Relaxed structures from a DFT study of a Si dangling bond (backed by three Si) near the interface of SiO2 on Si0.75Ge0.25(001) strained to Si

They can include metastable forms and reference structures, such as a clean host or a free molecule. Learned potentials proposed many of the starting structures, and made any amorphous part.

A reaction's end (FGe20H5O69Si113), relaxed in r2SCAN:
208
Lattice="10.8886 0 0 0 10.8886 0 0.5327 0.1803 30.2467" pbc="T T T"
O 2.722 8.263 0.13
O 8.39 2.645 0.243
Si 4.141 9.111 0.326
Si 4.433 4.147 0.58
Si 1.659 7.111 0.588
Si 1.41 1.15 0.702
Si 7.266 1.536 0.733
Si 9.541 3.678 0.804
Si 9.21 9.12 0.769
Si 7.604 7.374 1.197
Si 2.851 5.436 1.822
Si 2.964 10.755 1.917
Si 5.682 2.755 2.005
Si 8.368 5.347 1.983
Si 0.128 8.201 1.985
Si 0.166 2.543 2.145
Si 5.66 8.227 2.115
Si 8.305 10.846 2.1
Si 4.189 1.388 3.27
Si 1.519 4.095 3.287
Si 4.21 6.771 3.291
Si 9.636 6.86 3.348
Si 1.521 9.548 3.342
Si 6.981 4.09 3.417
Si 9.657 1.28 3.492
Si 6.9 9.615 3.506
Si 2.877 2.773 4.685
Ge 0.121 5.414 4.73
Si 2.873 8.161 4.678
Ge 5.49 0.081 4.807
Si 8.33 2.724 4.783
Ge 5.546 5.434 4.755
Si 8.302 8.22 4.777
Ge 0.147 10.814 4.83
Ge 1.532 1.401 6.136
Ge 1.524 6.827 6.131
Si 4.165 9.508 6.142
Ge 6.946 1.411 6.202
Si 4.199 4.062 6.157
Si 9.662 4.059 6.168
Ge 6.948 6.833 6.162
Si 9.652 9.485 6.224
Si 2.868 5.432 7.537
Si 8.312 5.425 7.53
Si 5.547 8.198 7.536
Si 2.852 10.878 7.531
Si 0.139 2.728 7.55
Si 5.563 2.762 7.566
Si 0.139 8.151 7.559
Si 8.305 10.881 7.564
Si 4.192 1.381 8.877
Si 9.643 1.381 8.921
Si 1.517 4.066 8.9
Si 6.954 4.092 8.917
Si 4.198 6.833 8.908
Si 9.657 6.79 8.891
Si 1.493 9.523 8.902
Si 6.922 9.532 8.906
Si 8.299 8.16 10.231
Si 2.887 2.738 10.278
Si 8.304 2.751 10.305
Ge 5.57 5.448 10.298
Ge 11.008 5.402 10.281
Si 2.857 8.204 10.288
Ge 5.528 10.91 10.279
Ge 10.999 10.867 10.302
Ge 1.536 1.375 11.691
Ge 6.892 1.419 11.711
Si 4.219 4.073 11.702
Si 9.659 4.067 11.718
Ge 1.516 6.795 11.682
Ge 6.976 6.836 11.709
Si 9.598 9.477 11.652
Si 4.171 9.569 11.696
Si 10.937 8.107 13.015
Si 5.559 8.241 13.013
Si 8.224 10.826 12.995
Si 11.042 2.721 13.062
Si 2.911 5.435 13.079
Si 8.335 5.434 13.108
Si 2.86 10.907 13.146
Si 5.537 2.787 13.171
Si 9.604 1.291 14.26
Si 1.418 9.434 14.325
Si 1.554 4.062 14.423
Si 4.266 6.891 14.384
Si 6.881 9.534 14.442
Si 6.975 4.139 14.515
Si 9.646 6.806 14.509
Si 4.183 1.426 14.572
Si 10.895 10.756 15.595
Si 8.374 2.655 15.712
Si 2.803 8.164 15.713
Ge 11.089 5.417 15.831
Si 8.273 8.225 15.816
Ge 5.767 5.746 15.854
Ge 5.579 10.925 15.916
Si 3.022 2.977 15.96
O 1.071 0.901 16.295
Si 10.074 3.622 16.994
Si 4.204 4.609 17.094
Si 1.81 6.583 17.139
Si 3.954 9.62 17.104
Si 9.418 9.764 17.109
Si 7.297 1.169 17.165
Si 0.805 2.006 17.452
O 2.314 2.625 17.46
Ge 6.937 7.189 17.51
O 3.024 5.613 17.663
O 8.367 10.912 17.662
H 3.023 10.547 17.806
O 5.016 3.988 18.36
H 9.64 3.991 18.354
O 9.992 8.977 18.431
O 6.803 2.022 18.466
O 1.101 7.225 18.456
Si 5.341 8.58 18.62
O 11.189 1.192 18.759
Si 6.317 3.42 19.123
O 7.543 4.489 19.164
O 9.586 6.428 19.204
Si 10.627 7.684 19.187
Si 8.003 6.042 19.394
O 5.935 9.874 19.462
O 4.761 7.546 19.765
Si 10.907 1.246 20.348
O 5.835 3.131 20.621
O 9.318 1.196 20.717
O 11.027 8.153 20.682
O 0.661 2.625 20.856
O 4.632 0.813 21.011
O 7.731 6.357 20.977
Si 5.629 10.434 20.959
O 0.687 10.794 20.985
O 3.242 2.994 21.238
Si 4.553 7.692 21.372
Si 4.698 2.366 21.471
O 1.563 5 21.57
Si 10.915 9.459 21.632
O 7.023 10.925 21.584
O 3.021 7.3 21.706
Si 1.757 3.382 21.762
O 4.92 9.222 21.779
Si 8.581 0.284 21.851
O 9.335 9.739 21.878
O 5.504 6.695 22.207
Si 7.002 6.134 22.415
Si 2.3 6.095 22.509
O 6.978 4.571 22.861
O 5.196 2.544 23.004
O 0.76 9.183 23.034
O 8.728 1.01 23.279
O 1.465 2.881 23.267
O 3.438 5.243 23.286
O 1.307 6.698 23.626
O 7.689 6.984 23.61
Si 6.189 3.527 23.831
H 1.919 3.288 24.013
Si 0.646 8.06 24.189
O 10.003 7.744 24.509
Si 8.086 1.248 24.736
O 7.193 2.599 24.689
Si 3.884 5.156 24.828
O 5.309 4.407 24.868
Si 8.558 7.234 24.954
O 7.194 10.837 25.155
O 2.712 4.249 25.501
O 3.979 6.635 25.456
O 1.36 8.589 25.519
O 9.322 1.476 25.753
O 8.688 5.826 25.764
O 5.415 8.868 25.848
O 7.934 8.391 25.911
Si 6.852 9.582 26.135
H 2.785 10.609 26.07
O 0.756 2.724 26.418
Si 4.54 7.688 26.557
Si 2.137 9.433 26.659
Si 2.052 3.599 26.825
Si 10.153 2.257 26.891
O 9.34 3.626 27.243
Si 8.978 5.214 27.237
O 3.274 8.421 27.265
O 3.171 2.659 27.508
O 5.348 4.219 27.598
O 5.457 6.823 27.569
O 6.835 10.179 27.647
O 5.494 1.578 27.849
O 1.69 4.813 27.82
O 1.079 9.937 27.782
O 10.229 6.04 27.883
O 10.355 1.186 28.103
O 7.659 5.449 28.137
Si 4.622 2.891 28.178
Si 6.054 5.513 28.289
Si 6.131 0.332 28.671
Si 0.605 5.539 28.766
Si 11.02 10.759 28.801
O 9.903 9.74 29.424
O 1.357 6.745 29.524
O 4.931 10.573 29.543
O 7.265 0.945 29.649
F 5.604 8.267 29.676
O 4.45 3.171 29.77
O 10.936 4.436 29.802
O 5.751 5.436 29.89
H 2.466 2.272 29.955
O 0.953 0.316 30.116

A reaction's end (FGe20H5O69Si113), relaxed in r2SCAN:
208
Lattice="10.8886 0 0 0 10.8886 0 0.5327 0.1803 30.2467" pbc="T T T"
O 2.768 8.204 0.147
O 8.586 2.294 0.302
Si 9.266 3.794 0.56
Si 4.471 4.138 0.604
Si 1.655 7.072 0.609
Si 3.861 9.356 0.59
Si 1.231 1.357 0.724
Si 7.287 1.425 0.774
Si 9.202 9.127 0.796
Si 7.534 7.445 1.186
Si 2.838 5.386 1.839
Si 5.466 8.188 1.909
Si 2.803 0.086 1.968
Si 5.771 2.78 2.005
Si 0.136 8.193 1.999
Si 10.831 2.709 2.128
Si 8.412 5.56 2.172
Si 8.29 10.781 2.179
Si 4.282 1.401 3.281
Si 1.512 4.026 3.293
Si 4.191 6.743 3.279
Si 7.035 4.12 3.441
Si 6.896 9.411 3.42
Si 1.504 9.563 3.354
Si 9.629 1.297 3.507
Si 9.802 6.84 3.496
Si 2.92 2.727 4.685
Si 2.881 8.163 4.675
Si 8.335 2.728 4.818
Ge 0.225 5.374 4.8
Ge 5.554 5.432 4.756
Si 8.348 8.152 4.803
Ge 0.141 10.829 4.835
Ge 5.536 10.868 4.761
Ge 1.554 1.385 6.145
Si 4.181 9.485 6.144
Ge 6.947 1.37 6.183
Si 9.696 4.044 6.195
Si 4.201 4.063 6.156
Ge 1.573 6.827 6.171
Ge 6.964 6.803 6.184
Si 9.637 9.502 6.228
Si 5.56 2.735 7.547
Si 8.333 5.402 7.548
Si 5.565 8.18 7.544
Si 2.869 10.863 7.537
Si 0.16 2.712 7.566
Si 2.903 5.436 7.567
Si 0.137 8.15 7.551
Si 8.313 10.888 7.582
Si 4.203 1.369 8.882
Si 9.668 1.368 8.936
Si 1.537 4.059 8.909
Si 6.97 4.053 8.91
Si 4.234 6.818 8.933
Si 9.672 6.781 8.896
Si 1.507 9.502 8.9
Si 6.937 9.522 8.911
Si 8.314 8.149 10.235
Si 2.902 2.728 10.284
Si 8.323 2.734 10.312
Ge 5.602 5.42 10.303
Ge 11.025 5.393 10.285
Si 2.873 8.187 10.292
Ge 11.02 10.849 10.307
Ge 5.542 10.899 10.282
Ge 1.552 1.362 11.694
Ge 6.908 1.404 11.715
Si 4.238 4.058 11.705
Si 9.673 4.059 11.72
Ge 1.531 6.782 11.688
Ge 6.997 6.819 11.712
Si 9.615 9.463 11.655
Si 4.183 9.559 11.698
Si 10.952 8.096 13.018
Si 5.572 8.225 13.009
Si 8.239 10.811 12.996
Si 11.055 2.71 13.061
Si 2.93 5.422 13.08
Si 8.352 5.424 13.114
Si 2.875 10.896 13.149
Si 5.553 2.773 13.173
Si 9.617 1.281 14.258
Si 1.432 9.424 14.326
Si 1.57 4.05 14.42
Si 4.282 6.878 14.384
Si 6.895 9.518 14.439
Si 6.989 4.128 14.516
Si 9.661 6.798 14.511
Si 4.199 1.414 14.573
Si 10.909 10.747 15.593
Si 8.386 2.645 15.709
Si 2.817 8.152 15.71
Ge 11.107 5.411 15.824
Si 8.284 8.213 15.817
Ge 5.782 5.735 15.856
Ge 5.595 10.912 15.912
Si 3.038 2.968 15.959
O 1.083 0.895 16.292
Si 10.085 3.623 16.983
Si 4.219 4.598 17.096
Si 1.826 6.571 17.136
Si 3.967 9.611 17.097
Si 9.43 9.754 17.105
Si 7.311 1.157 17.162
Si 0.814 2.01 17.439
O 2.325 2.619 17.457
Ge 6.948 7.178 17.514
O 3.038 5.601 17.662
O 8.379 10.9 17.661
H 3.035 10.539 17.797
H 9.655 3.987 18.345
O 5.029 3.977 18.363
O 10.005 8.965 18.424
O 6.814 2.009 18.461
O 1.113 7.211 18.451
Si 5.343 8.568 18.618
O 11.178 1.211 18.745
Si 6.329 3.404 19.124
O 7.557 4.473 19.167
O 9.598 6.42 19.207
Si 10.641 7.674 19.182
Si 8.017 6.028 19.394
O 5.932 9.864 19.461
O 4.75 7.538 19.759
Si 10.907 1.262 20.335
O 5.847 3.104 20.62
O 9.321 1.205 20.714
O 11.05 8.156 20.669
O 0.659 2.639 20.852
O 0.703 10.809 20.948
O 4.635 0.795 21.026
O 7.742 6.34 20.976
Si 5.635 10.418 20.962
O 3.245 2.993 21.207
Si 4.553 7.674 21.368
Si 4.694 2.355 21.464
O 1.571 4.997 21.599
Si 10.946 9.474 21.603
O 7.036 10.907 21.575
O 3.022 7.294 21.716
Si 8.591 0.278 21.841
Si 1.767 3.377 21.759
O 4.939 9.198 21.783
O 9.365 9.745 21.862
O 5.499 6.656 22.183
Si 6.998 6.104 22.405
Si 2.296 6.101 22.535
O 6.983 4.54 22.846
O 5.162 2.553 23.003
O 0.826 9.216 22.991
O 8.725 0.997 23.274
O 1.5 2.846 23.258
O 3.43 5.266 23.331
O 1.294 6.722 23.634
O 7.662 6.952 23.611
Si 6.179 3.516 23.825
H 1.968 3.235 24.006
Si 0.632 8.105 24.147
O 9.961 7.856 24.368
Si 8.069 1.222 24.726
O 7.159 2.562 24.681
O 5.333 4.421 24.87
Si 3.89 5.137 24.865
Si 8.589 7.238 24.906
O 7.188 10.796 25.136
O 2.752 4.169 25.51
O 3.969 6.594 25.547
O 1.281 8.626 25.513
O 9.295 1.48 25.747
O 8.885 5.846 25.691
O 7.933 8.349 25.9
O 5.41 8.827 25.906
H 2.707 10.657 26.022
Si 6.859 9.544 26.127
O 0.72 2.738 26.426
Si 4.47 7.701 26.624
Si 2.065 9.488 26.632
Si 2.027 3.595 26.837
Si 10.108 2.28 26.885
O 9.286 3.645 27.23
Si 8.959 5.246 27.202
O 3.197 8.484 27.244
O 3.099 2.65 27.596
O 5.27 4.186 27.626
O 6.877 10.168 27.63
O 1.66 4.873 27.744
O 7.509 5.571 27.824
O 5.259 6.885 27.782
O 1.03 9.995 27.769
O 5.381 1.478 27.959
O 10.168 6.031 27.973
O 10.29 1.213 28.098
Si 4.569 2.85 28.239
Si 5.975 5.514 28.271
Si 6.111 0.224 28.698
Si 0.597 5.521 28.775
Si 10.99 10.817 28.807
O 1.362 6.728 29.535
O 9.913 9.78 29.464
O 5.014 10.208 29.482
O 7.176 0.839 29.734
O 4.462 3.14 29.832
O 11.055 4.357 29.809
F 8.594 4.709 29.945
O 5.788 5.41 29.889
H 2.381 2.466 30.023
O 0.972 0.41 30.077

A reaction's end (FGe20H5O69Si113), relaxed in r2SCAN:
208
Lattice="10.8886 0 0 0 10.8886 0 0.5327 0.1803 30.2467" pbc="T T T"
O 2.86 8.121 0.155
O 8.32 2.69 0.258
Si 7.28 7.23 0.406
Si 8.697 9.132 0.481
Si 4.434 4.038 0.633
Si 1.803 6.953 0.633
Si 3.974 9.258 0.639
Si 1.232 1.211 0.677
Si 7.235 1.559 0.775
Si 9.424 3.784 0.831
F 10.358 8.672 0.917
Si 2.908 5.314 1.891
Si 8.292 5.595 1.873
Si 5.654 8.133 1.888
Si 2.825 10.886 1.935
Si 0.062 2.603 2.147
Si 5.7 2.741 2.074
Si 8.27 10.828 2.082
Si 0.393 7.926 2.233
Si 4.212 1.368 3.314
Si 1.518 4.026 3.33
Si 4.265 6.76 3.253
Si 7.043 4.167 3.361
Si 9.657 6.727 3.404
Si 6.848 9.504 3.382
Si 1.557 9.554 3.42
Si 9.642 1.249 3.48
Si 2.894 2.724 4.718
Si 8.338 2.738 4.744
Ge 5.571 5.422 4.743
Si 2.941 8.131 4.689
Si 8.304 8.177 4.707
Ge 0.168 5.372 4.773
Ge 0.129 10.807 4.848
Ge 5.529 10.885 4.771
Ge 1.56 6.808 6.137
Ge 6.968 6.82 6.15
Ge 1.535 1.372 6.161
Ge 6.949 1.399 6.151
Si 9.68 4.022 6.18
Si 4.215 4.057 6.15
Si 4.2 9.489 6.16
Si 9.623 9.453 6.191
Si 5.573 2.739 7.543
Si 2.895 5.422 7.544
Si 8.328 5.408 7.519
Si 0.136 8.135 7.531
Si 5.576 8.174 7.542
Si 2.865 10.851 7.538
Si 8.307 10.875 7.536
Si 0.145 2.703 7.567
Si 9.652 1.35 8.919
Si 4.207 1.367 8.869
Si 1.534 4.052 8.897
Si 6.968 4.068 8.898
Si 4.225 6.813 8.913
Si 9.672 6.773 8.882
Si 1.495 9.496 8.892
Si 6.942 9.524 8.899
Si 8.319 8.149 10.222
Si 2.903 2.723 10.272
Si 8.316 2.732 10.293
Ge 5.594 5.424 10.294
Ge 11.024 5.389 10.274
Si 2.868 8.183 10.278
Ge 11.012 10.844 10.298
Ge 5.543 10.897 10.271
Ge 1.549 1.36 11.681
Ge 6.905 1.406 11.706
Si 4.235 4.057 11.696
Si 9.671 4.053 11.706
Ge 1.529 6.781 11.679
Ge 6.994 6.823 11.7
Si 9.613 9.46 11.651
Si 4.181 9.556 11.684
Si 10.952 8.095 13.013
Si 5.572 8.228 13.001
Si 8.238 10.814 12.988
Si 11.055 2.71 13.051
Si 2.928 5.422 13.072
Si 8.351 5.423 13.1
Si 2.874 10.895 13.138
Si 5.551 2.775 13.165
Si 9.618 1.282 14.251
Si 1.431 9.425 14.32
Si 1.568 4.052 14.413
Si 4.281 6.88 14.376
Si 6.892 9.523 14.432
Si 6.988 4.131 14.507
Si 9.659 6.796 14.504
Si 4.196 1.416 14.564
Si 10.909 10.749 15.59
Si 8.386 2.647 15.702
Si 2.816 8.153 15.703
Ge 11.105 5.411 15.82
Ge 5.782 5.739 15.849
Si 8.283 8.217 15.809
Ge 5.592 10.916 15.908
Si 3.037 2.97 15.951
O 1.081 0.891 16.3
Si 10.085 3.621 16.981
Si 4.219 4.601 17.089
Si 1.825 6.575 17.131
Si 3.963 9.614 17.091
Si 9.428 9.757 17.099
Si 7.31 1.164 17.158
Si 0.816 2.01 17.443
O 2.327 2.623 17.451
Ge 6.945 7.188 17.507
O 3.038 5.604 17.657
O 8.379 10.905 17.655
H 3.03 10.541 17.79
H 9.652 3.989 18.34
O 5.03 3.981 18.357
O 1.115 7.218 18.448
O 10.007 8.973 18.421
O 6.82 2.018 18.459
Si 5.342 8.579 18.614
O 11.197 1.22 18.761
Si 6.335 3.416 19.117
O 7.56 4.487 19.157
O 9.601 6.429 19.203
Si 10.644 7.683 19.179
Si 8.018 6.042 19.386
O 5.926 9.882 19.453
O 4.757 7.552 19.763
Si 10.921 1.268 20.35
O 5.86 3.128 20.619
O 9.333 1.214 20.724
O 11.051 8.164 20.67
O 0.675 2.642 20.874
O 4.643 0.823 21.023
O 7.742 6.357 20.969
Si 5.634 10.44 20.952
O 0.707 10.811 20.969
O 3.261 3.02 21.217
Si 4.558 7.699 21.37
Si 4.71 2.381 21.467
O 1.579 5.009 21.623
Si 10.941 9.474 21.614
O 7.039 10.92 21.562
O 3.029 7.309 21.72
Si 8.592 0.285 21.841
Si 1.783 3.389 21.774
O 4.93 9.228 21.777
O 9.36 9.748 21.866
O 5.513 6.7 22.197
Si 7.011 6.141 22.406
Si 2.315 6.116 22.548
O 6.988 4.581 22.861
O 5.185 2.577 23.005
O 0.802 9.21 23.012
O 8.717 0.997 23.278
O 1.528 2.855 23.274
O 3.461 5.29 23.338
O 7.697 6.997 23.598
O 1.323 6.733 23.659
Si 6.192 3.545 23.832
H 1.972 3.267 24.022
Si 0.655 8.108 24.181
O 9.998 7.822 24.459
Si 8.066 1.241 24.729
O 7.184 2.598 24.682
O 5.341 4.431 24.89
Si 3.913 5.175 24.876
Si 8.576 7.271 24.928
O 7.159 10.838 25.151
O 2.75 4.255 25.538
O 4.015 6.634 25.549
O 1.336 8.65 25.525
O 9.302 1.479 25.744
O 8.76 5.88 25.748
O 7.931 8.406 25.894
O 5.408 8.865 25.989
Si 6.858 9.592 26.158
H 2.751 10.652 26.164
O 0.739 2.77 26.337
Si 4.502 7.695 26.675
Si 2.084 9.463 26.704
Si 10.145 2.308 26.838
Si 2.02 3.621 26.829
O 9.344 3.671 27.196
Si 8.962 5.25 27.226
O 3.202 8.431 27.313
O 3.081 2.647 27.558
O 5.267 4.152 27.653
O 6.92 10.22 27.654
O 1.623 4.837 27.811
O 5.33 6.834 27.78
O 1 9.945 27.818
O 5.321 1.44 27.967
O 7.567 5.395 28.014
O 10.172 6.07 27.967
O 10.372 1.287 28.077
Si 4.533 2.824 28.242
Si 5.994 5.457 28.327
Si 6.121 0.244 28.724
Si 0.567 5.537 28.813
Si 10.915 10.818 28.775
O 9.66 9.887 29.253
O 5.092 10.18 29.539
O 1.369 6.702 29.613
O 7.176 0.959 29.713
O 4.375 3.087 29.838
O 10.905 4.412 29.823
H 2.323 2.251 29.879
O 5.746 5.314 29.929
O 0.796 0.315 30.143

A reaction's end (FGe20H5O69Si113), relaxed in r2SCAN:
208
Lattice="10.8886 0 0 0 10.8886 0 0.5327 0.1803 30.2467" pbc="T T T"
O 2.827 8.185 0.137
O 8.269 2.747 0.246
Si 7.343 7.239 0.423
Si 9.213 8.696 0.456
Si 4.351 4.136 0.621
Si 1.692 7.07 0.581
Si 3.956 9.303 0.613
Si 1.243 1.257 0.682
Si 7.141 1.683 0.796
Si 9.379 3.826 0.854
F 9.038 10.32 1.205
Si 5.667 8.185 1.844
Si 2.817 0.041 1.936
Si 2.812 5.425 1.854
Si 8.251 5.601 1.923
Si 0.117 8.125 1.94
Si 10.903 2.623 2.147
Si 5.596 2.844 2.083
Si 8.062 0.277 2.388
Si 4.231 6.821 3.218
Si 4.177 1.408 3.323
Si 1.483 4.074 3.308
Si 1.438 9.57 3.297
Si 6.985 4.21 3.387
Si 9.672 6.788 3.351
Si 6.809 9.508 3.415
Si 9.629 1.41 3.64
Si 2.862 8.204 4.615
Si 2.855 2.773 4.71
Ge 0.134 5.43 4.749
Ge 5.512 5.484 4.74
Si 8.308 8.194 4.698
Ge 5.494 0.049 4.786
Si 8.277 2.862 4.84
Ge 0.118 10.826 4.843
Si 4.176 4.102 6.148
Ge 1.539 6.858 6.108
Ge 6.937 6.865 6.141
Si 4.135 9.525 6.132
Ge 1.508 1.41 6.156
Ge 6.914 1.44 6.182
Si 9.664 4.125 6.218
Si 9.596 9.492 6.19
Si 2.859 5.47 7.534
Si 8.293 5.478 7.546
Si 5.532 8.219 7.519
Si 11.003 8.172 7.522
Si 2.836 10.895 7.537
Si 8.281 10.909 7.543
Si 11.002 2.745 7.563
Si 5.53 2.786 7.553
Si 4.174 1.405 8.877
Si 9.626 1.388 8.92
Si 1.506 4.092 8.893
Si 6.939 4.108 8.903
Si 4.198 6.85 8.905
Si 9.648 6.829 8.895
Si 1.468 9.532 8.887
Si 6.903 9.558 8.893
Si 8.286 8.194 10.228
Si 2.871 2.762 10.275
Si 8.287 2.765 10.295
Ge 10.994 5.423 10.274
Ge 5.563 5.461 10.295
Si 2.842 8.217 10.274
Ge 5.515 10.931 10.272
Ge 10.984 10.876 10.298
Ge 1.523 1.389 11.682
Ge 6.883 1.432 11.708
Si 4.211 4.087 11.699
Si 9.647 4.08 11.707
Ge 1.507 6.809 11.676
Ge 6.97 6.851 11.7
Si 9.586 9.495 11.657
Si 4.157 9.583 11.684
Si 10.928 8.117 13.011
Si 5.548 8.253 13.001
Si 8.214 10.842 12.998
Si 11.028 2.733 13.053
Si 2.902 5.448 13.074
Si 8.326 5.447 13.1
Si 2.849 10.92 13.137
Si 5.528 2.797 13.167
Si 9.598 1.304 14.262
Si 1.411 9.444 14.318
Si 1.546 4.069 14.412
Si 4.262 6.9 14.377
Si 6.871 9.54 14.438
Si 6.971 4.147 14.509
Si 9.64 6.811 14.505
Si 4.177 1.431 14.565
Si 10.889 10.762 15.593
Si 8.366 2.664 15.714
Si 2.797 8.171 15.704
Ge 11.081 5.418 15.824
Ge 5.763 5.751 15.846
Si 8.265 8.229 15.811
Si 3.017 2.984 15.947
Ge 5.569 10.928 15.914
O 1.069 0.899 16.3
Si 10.071 3.624 16.996
Si 4.201 4.612 17.085
Si 1.807 6.584 17.122
Si 3.949 9.618 17.104
Si 9.412 9.765 17.105
Si 7.29 1.171 17.161
O 2.313 2.634 17.45
Si 0.807 2.01 17.452
Ge 6.937 7.182 17.507
O 3.021 5.617 17.652
O 8.362 10.915 17.658
H 3.02 10.54 17.814
O 5.01 3.988 18.354
H 9.645 3.992 18.357
O 1.098 7.227 18.438
O 9.985 8.976 18.428
O 6.792 2.017 18.465
Si 5.335 8.562 18.614
O 11.211 1.204 18.769
Si 6.308 3.417 19.119
O 7.539 4.482 19.16
O 9.587 6.423 19.193
Si 10.627 7.679 19.174
Si 8.007 6.033 19.395
O 5.94 9.851 19.457
O 4.758 7.528 19.762
Si 10.923 1.23 20.356
O 5.829 3.129 20.619
O 9.331 1.167 20.709
O 11.042 8.135 20.668
O 0.665 2.601 20.9
O 4.654 0.791 21.009
O 7.757 6.329 20.987
Si 5.642 10.407 20.955
O 0.704 10.774 20.982
O 3.251 2.954 21.272
Si 4.567 7.666 21.371
Si 4.716 2.341 21.478
O 1.595 4.965 21.623
Si 10.937 9.435 21.625
O 7.041 10.888 21.577
O 3.044 7.261 21.725
Si 8.597 0.251 21.84
Si 1.772 3.346 21.803
O 4.933 9.197 21.779
O 9.356 9.71 21.877
O 5.524 6.668 22.197
Si 7.019 6.11 22.423
Si 2.34 6.062 22.55
O 6.992 4.55 22.881
O 5.232 2.506 23.006
O 0.792 9.151 23.021
O 8.745 0.978 23.266
O 1.487 2.843 23.31
O 3.48 5.229 23.345
O 7.692 6.968 23.623
O 1.351 6.674 23.662
Si 6.217 3.488 23.843
H 1.939 3.257 24.052
Si 0.669 8.039 24.185
O 10.025 7.711 24.477
Si 8.116 1.207 24.728
O 7.227 2.56 24.694
O 5.335 4.334 24.906
Si 3.928 5.114 24.885
Si 8.589 7.204 24.951
O 7.227 10.796 25.158
O 4.091 6.579 25.534
O 1.362 8.58 25.523
O 2.738 4.234 25.564
O 9.362 1.427 25.732
O 8.716 5.791 25.751
O 8.001 8.363 25.929
H 2.93 10.527 25.923
O 5.489 8.836 25.954
Si 6.932 9.559 26.173
O 0.795 2.648 26.416
Si 4.595 7.657 26.636
Si 2.222 9.432 26.593
Si 10.181 2.205 26.877
Si 2.069 3.535 26.861
O 9.386 3.582 27.219
Si 8.995 5.163 27.221
O 3.295 8.395 27.261
O 3.186 2.578 27.526
O 5.319 4.164 27.66
O 5.452 6.833 27.741
O 1.238 10.062 27.709
O 6.976 10.201 27.672
O 1.67 4.705 27.891
O 10.24 6.002 27.869
O 5.47 1.486 28.026
O 10.337 1.133 28.097
O 7.642 5.325 28.083
Si 4.605 2.831 28.253
Si 6.06 5.455 28.339
Si 11.084 10.722 28.741
Si 6.195 0.229 28.756
Si 0.597 5.51 28.789
O 10.059 9.541 29.232
O 1.4 6.728 29.493
O 5.09 10.203 29.509
O 7.246 0.863 29.817
O 4.37 3.139 29.831
H 2.27 2.39 29.928
O 10.872 4.493 29.872
O 5.738 5.368 29.933
O 0.94 0.294 30.096
